According to ωB97X-D3(BJ), gaseous P(SH)2⁻ (singlet, anion of: bis(sulfanyl)phosphorus) has a distance between the central P atom and a coordinating S atom of 2.137 angstrom and a S-P-S bond angle of 103 degrees.
According to ωB97X-D3(BJ), gaseous P(SH)⁺ (doublet, cation of: (sulfanyl)phosphorus) has a d(P–S) of 1.944 angstrom.
At the ωB97X-D3(BJ) level, gaseous P(SH)3 (name: tris(sulfanyl)phosphine) shows a distance between the central P atom and a coordinating S atom of 2.110 angstrom and a S-P-S bond angle of 98 degrees.